Compound; Space group; System; Theory; Result
Fe4Al3; -; (001)-oriented film, about 10 Å thick ({100} on the underlying cubic axes), with Ga for the outermost Al; DFT-LDA; "density of states within about 0.2 eV of the Fermi level 0.788 states/eV per atom; spin polarisation near the Fermi level -9.89 %; largest spin moment on one atom 1.984 μB"
Ir3Pt; I4/mmm; -; MS0; "density of states within about 0.2 eV of the Fermi level 1.030 states/eV per atom; mean Fermi velocity 4.904 10⁵ m/s"